Computed values

r2SCAN gives orthorhombic InLiS$_{2}$ an ionisation energy of a hydrogen-like donor of 93.7 meV, an a$_{B}$* of a hydrogen-like donor of 10.3 angstrom and a total (electronic + ionic) dielectric constant ε$_{0}$ for screening of a point charge of 7.5.

r2SCAN gives CdSe$_{3}$Zn$_{2}$ [Cc] an ionisation energy of a hydrogen-like donor of 17.1 meV, an a$_{B}$* of a hydrogen-like donor of 42.7 angstrom and a total (electronic + ionic) dielectric constant ε$_{0}$ for screening of a point charge of 9.8.

r2SCAN predicts that Ca$_{2}$O$_{8}$Sn$_{3}$ [C2/m] has an ionisation energy of a hydrogen-like donor of 83.4 meV, an a$_{B}$* of a hydrogen-like donor of 9.7 angstrom and a total (electronic + ionic) dielectric constant ε$_{0}$ for screening of a point charge of 9.0.

r2SCAN gives O$_{4}$SmV [I4$_{1}$/amd] an ionisation energy of a hydrogen-like donor of 216.6 meV, an a$_{B}$* of a hydrogen-like donor of 3.4 angstrom and a total (electronic + ionic) dielectric constant ε$_{0}$ for screening of a point charge of 10.5.

r2SCAN gives CsCuSe$_{4}$Sm$_{2}$ [Cmcm] an ionisation energy of a hydrogen-like donor of 59.2 meV, an a$_{B}$* of a hydrogen-like donor of 8.3 angstrom and a total (electronic + ionic) dielectric constant ε$_{0}$ for screening of a point charge of 14.9.

r2SCAN gives BeNa$_{2}$S$_{4}$Sn [I-4] an ionisation energy of a hydrogen-like donor of 109.6 meV, an a$_{B}$* of a hydrogen-like donor of 8.4 angstrom and a total (electronic + ionic) dielectric constant ε$_{0}$ for screening of a point charge of 8.0.

r2SCAN predicts that Be2Sn2As3P [C2] has an ionisation energy of a hydrogen-like donor of 29.7 meV, an a$_{B}$* of a hydrogen-like donor of 18.3 angstrom and a total (electronic + ionic) dielectric constant ε$_{0}$ for screening of a point charge of 12.9.

r2SCAN+rVV10 gives Cd$_{4}$S$_{3}$Se [Pmn2$_{1}$] an ionisation energy of a hydrogen-like donor of 25.6 meV, an a$_{B}$* of a hydrogen-like donor of 31.3 angstrom and a total (electronic + ionic) dielectric constant ε$_{0}$ for screening of a point charge of 9.0.

r2SCAN+rVV10 predicts that Cu2MgSiTe4 [I-42m] has an ionisation energy of a hydrogen-like donor of 43.5 meV, an a$_{B}$* of a hydrogen-like donor of 15.4 angstrom and a total (electronic + ionic) dielectric constant ε$_{0}$ for screening of a point charge of 10.7.

r2SCAN gives As$_{6}$Ca$_{5}$Ga$_{2}$ [Pbam] an ionisation energy of a hydrogen-like donor of 15.2 meV, an a$_{B}$* of a hydrogen-like donor of 26.0 angstrom and a total (electronic + ionic) dielectric constant ε$_{0}$ for screening of a point charge of 17.9.

r2SCAN gives orthorhombic Bi$_{2}$O$_{5}$Si [Cmc2$_{1}$] an ionisation energy of a hydrogen-like donor of 12.5 meV, an a$_{B}$* of a hydrogen-like donor of 18.2 angstrom and a total (electronic + ionic) dielectric constant ε$_{0}$ for screening of a point charge of 32.1.

r2SCAN+rVV10 predicts that HgLi$_{2}$Se$_{4}$Sn [Pc] has an ionisation energy of a hydrogen-like donor of 37.5 meV, an a$_{B}$* of a hydrogen-like donor of 19.1 angstrom and a total (electronic + ionic) dielectric constant ε$_{0}$ for screening of a point charge of 10.2.

r2SCAN predicts that HfN$_{2}$Zn [Pna2$_{1}$] has an ionisation energy of a hydrogen-like donor of 56.5 meV, an a$_{B}$* of a hydrogen-like donor of 10.9 angstrom and a total (electronic + ionic) dielectric constant ε$_{0}$ for screening of a point charge of 11.6.

r2SCAN predicts that zincblende AsGa has an ionisation energy of a hydrogen-like donor of 3.9 meV, an a$_{B}$* of a hydrogen-like donor of 136.0 angstrom and a total (electronic + ionic) dielectric constant ε$_{0}$ for screening of a point charge of 13.6.

r2SCAN+rVV10 predicts that chalcopyrite LiInSe2 [I-42d] has an ionisation energy of a hydrogen-like donor of 54.4 meV, an a$_{B}$* of a hydrogen-like donor of 16.2 angstrom and a total (electronic + ionic) dielectric constant ε$_{0}$ for screening of a point charge of 8.2.

r2SCAN gives HgSe$_{3}$Zn$_{2}$ [Imm2] an ionisation energy of a hydrogen-like donor of 6.2 meV, an a$_{B}$* of a hydrogen-like donor of 86.8 angstrom and a total (electronic + ionic) dielectric constant ε$_{0}$ for screening of a point charge of 13.4.

r2SCAN+rVV10 gives As$_{4}$Si$_{2}$Sr$_{3}$ [C2/c] an ionisation energy of a hydrogen-like donor of 40.4 meV, an a$_{B}$* of a hydrogen-like donor of 11.8 angstrom and a total (electronic + ionic) dielectric constant ε$_{0}$ for screening of a point charge of 14.3.

r2SCAN predicts that GaInN$_{2}$ [Pmc2$_{1}$] has an ionisation energy of a hydrogen-like donor of 10.7 meV, an a$_{B}$* of a hydrogen-like donor of 57.5 angstrom and a total (electronic + ionic) dielectric constant ε$_{0}$ for screening of a point charge of 11.7.

r2SCAN predicts that BaO$_{4}$Sr$_{3}$ [Pm-3m] has an ionisation energy of a hydrogen-like donor of 14.8 meV, an a$_{B}$* of a hydrogen-like donor of 15.2 angstrom and a total (electronic + ionic) dielectric constant ε$_{0}$ for screening of a point charge of 30.6.

r2SCAN+rVV10 gives Se$_{3}$TeZn$_{4}$ [I-42m] an ionisation energy of a hydrogen-like donor of 18.6 meV, an a$_{B}$* of a hydrogen-like donor of 39.7 angstrom and a total (electronic + ionic) dielectric constant ε$_{0}$ for screening of a point charge of 9.7.

r2SCAN predicts that Cd$_{2}$MgSe$_{3}$ [Cmc2$_{1}$] has an ionisation energy of a hydrogen-like donor of 30.9 meV and an a$_{B}$* of a hydrogen-like donor of 27.2 angstrom.

r2SCAN predicts that 2H-LiS$_{2}$Ta [P6$_{3}$/mmc] has an ionisation energy of a hydrogen-like donor of 38.5 meV, an a$_{B}$* of a hydrogen-like donor of 13.4 angstrom and a total (electronic + ionic) dielectric constant ε$_{0}$ for screening of a point charge of 13.8.

r2SCAN gives InS$_{3}$Si [P-31m] an ionisation energy of a hydrogen-like donor of 40.6 meV, an a$_{B}$* of a hydrogen-like donor of 18.3 angstrom and a total (electronic + ionic) dielectric constant ε$_{0}$ for screening of a point charge of 9.9.

r2SCAN+rVV10 predicts that Mg$_{5}$SSe$_{4}$ [R-3m] has an ionisation energy of a hydrogen-like donor of 20.7 meV, an a$_{B}$* of a hydrogen-like donor of 21.5 angstrom and a total (electronic + ionic) dielectric constant ε$_{0}$ for screening of a point charge of 16.0.

r2SCAN predicts that orthorhombic antiperovskite Ca$_{3}$OSi [Pnma] has an ionisation energy of a hydrogen-like donor of 2.2 meV, an a$_{B}$* of a hydrogen-like donor of 101.2 angstrom and a total (electronic + ionic) dielectric constant ε$_{0}$ for screening of a point charge of 31.6.

r2SCAN gives Al$_{3}$N$_{4}$Sc [Cm] an ionisation energy of a hydrogen-like donor of 55.1 meV, an a$_{B}$* of a hydrogen-like donor of 13.5 angstrom and a total (electronic + ionic) dielectric constant ε$_{0}$ for screening of a point charge of 9.6.

r2SCAN predicts that Ba$_{3}$O$_{6}$Sc$_{2}$ [I4/mmm] has an ionisation energy of a hydrogen-like donor of 136.9 meV, an a$_{B}$* of a hydrogen-like donor of 3.1 angstrom and a total (electronic + ionic) dielectric constant ε$_{0}$ for screening of a point charge of 18.4.

r2SCAN gives KO$_{8}$Se$_{2}$Y [I-4] an ionisation energy of a hydrogen-like donor of 93.2 meV, an a$_{B}$* of a hydrogen-like donor of 6.9 angstrom and a total (electronic + ionic) dielectric constant ε$_{0}$ for screening of a point charge of 12.0.

r2SCAN+rVV10 gives Ga$_{2}$GeI$_{8}$ [C2/m] an ionisation energy of a hydrogen-like donor of 181.17 meV, an a$_{B}$* of a hydrogen-like donor of 5.3 angstrom and a total (electronic + ionic) dielectric constant ε$_{0}$ for screening of a point charge of 8.1.

r2SCAN predicts that AsGaSZn [Pmn2$_{1}$] has an ionisation energy of a hydrogen-like donor of 13.9 meV, an a$_{B}$* of a hydrogen-like donor of 47.1 angstrom and a total (electronic + ionic) dielectric constant ε$_{0}$ for screening of a point charge of 11.0.

r2SCAN gives BaSrLuBiO6 [Pc] an ionisation energy of a hydrogen-like donor of 20.6 meV, an a$_{B}$* of a hydrogen-like donor of 17.1 angstrom and a total (electronic + ionic) dielectric constant ε$_{0}$ for screening of a point charge of 20.2.

r2SCAN+rVV10 gives half-Heusler LiMgSb [F-43m] an ionisation energy of a hydrogen-like donor of 30.4 meV, an a$_{B}$* of a hydrogen-like donor of 19.1 angstrom and a total (electronic + ionic) dielectric constant ε$_{0}$ for screening of a point charge of 12.2.